Computed values

Crystal  Symmetry  Case  Theory  Result
Ti$_{4}$NbN$_{5}$  I4/m, #87  -  GGA-PBE  volume per atom 9.8 A^3/atom
CsK$_{2}$RbI$_{2}$Br$_{2}$  I-4m2, #119  -  GGA-PBE  enthalpy of formation -1.70 eV per atom
CuPt-ordered InAs$_{0.5}$Sb$_{0.5}$  -  -  MACE-MPA-0 (machine-learned potential)  volume per atom 33.0 A^3/atom
CoPd  R-3m  (11-20) surface, 6.7 Å film  LDA  density of states N(E) averaged over approximately E$_{F}$ ± 0.2 eV 1.430 states/eV per atom; spin polarization near the Fermi level -69.95 %; maximum atom-resolved spin moment 2.000 μB